First-principles data

Nb2 S7 Se1 Sn2 [P3m1] | r2SCAN+rVV10 | average DOS within approximately ±0.4 eV of the Fermi level 0.464 states/eV per atom
Ge4 Ni4 Ti3 [Immm] | r²SCAN | mean atomic volume 13.7 A^3/atom